When an O atom (bonded to 3 Ga; 3.65 Å from the defect) at an O vacancy (charge +2; the missing O was bonded to 2 Ga and 1 Zn; nearest metals Ga at 2.0 Å, Ga at 2.4 Å, Zn at 2.7 Å, Ga at 3.5 Å and Ga at 3.7 Å) in amorphous Ga-Zn oxide (Ga:Zn = 1:1) is calculated with r²SCAN (remark: such values missed their lab check; a learned potential made the glass), the quadrupole coupling C_Q of ¹⁷O is -2.53 MHz and the field-gradient asymmetry η is 0.72.
We ran LAK on r2SCAN geometries on an O atom (bonded to 2 In and 1 Ga; to 1 In, 2 Ga and 1 Zn without the defect; 1.82 Å from the defect) at an O vacancy holding one H (charge -1; as H on metal; the missing O was bonded to 1 In, 2 Ga and 1 Zn; nearest metals Ga at 1.7 Å, Zn at 2.1 Å, In at 2.3 Å, Ga at 2.6 Å and Ga at 3.4 Å) in a-In–Ga–Zn–O with cation ratio In:Ga:Zn = 1:4:1 (remark: such values missed their lab check; a learned potential made the glass; metals trap two of the electrons, and in HSE06 such forms are almost never as stable as charge +1; includes a lasting rearrangement of the glass) and found that its quadrupole coupling C_Q of ¹⁷O is 3.50 MHz.
When an O atom (bonded to 4 In; 3.46 Å from the defect) at an O vacancy (charge 0; the missing O was bonded to 4 In; nearest metals In at 1.9 Å, In at 1.9 Å, In at 2.3 Å, In at 2.4 Å and In at 3.8 Å) in indium zinc oxide (amorphous, 5 In per 1 Zn) is calculated with HSE06 on r2SCAN geometries (remark: such values missed their lab check; a learned potential made the glass; it may ionize in a larger cell), the quadrupole coupling C_Q of ¹⁷O is 2.96 MHz.
When an O atom (bonded to 1 In and 3 Ga; 2.71 Å from the defect) at an O vacancy holding two H (charge 0; as two H on metals; the missing O was bonded to 2 Ga; nearest metals Ga at 1.7 Å, Ga at 1.9 Å, Ga at 2.6 Å, In at 3.4 Å and In at 3.5 Å) in amorphous In-Ga oxide (In:Ga = 1:2) is calculated with r²SCAN (remark: such values missed their lab check; a learned potential made the glass; includes a lasting rearrangement of the glass), the quadrupole coupling C_Q of ¹⁷O is 2.28 MHz and the field-gradient asymmetry η is 0.75.
We ran r2SCAN with semicore states on an O atom (bonded to 2 In and 1 Ga at 1.83 to 2.14 Å) in indium gallium oxide (amorphous, 2 In per 1 Ga) (pristine, quenched model 4) (remark: such values missed their lab check; a learned potential made the glass) and found that its quadrupole coupling C_Q of ¹⁷O is 5.52 MHz.
We ran LAK on r2SCAN geometries on an O atom (bonded to 2 Ga and 2 Zn; 2.75 Å from the defect) at an O vacancy (charge +2; the missing O was bonded to 1 In and 2 Ga; nearest metals Ga at 2.2 Å, In at 2.2 Å, Ga at 2.8 Å, Zn at 3.0 Å and In at 3.1 Å) in amorphous In-Ga-Zn oxide (In:Ga:Zn = 2:3:1) (remark: such values missed their lab check; a learned potential made the glass) and found that its quadrupole coupling C_Q of ¹⁷O is -2.39 MHz.